DFT results

| crystal | system | theory | remark | EB(S 2p3/2) (adsorbate-free surface E_vac = 0, calibrated to one experimental line) [eV] |
|---|---|---|---|---|
| β-Si3N4 (0001) facet functionalized with NH2 at 6.0/nm² and NH at 6.0/nm² | S atom (bonded to N of the surface; accepting 2 H bonds from N) of adsorbed atomic S, coverage 0.67 per nm² | HSE06 ΔSCF on r2SCAN+rVV10 geometries | its lab check passed, but had no case like this; at best metastable, as a reacted form is lower | 165.20 |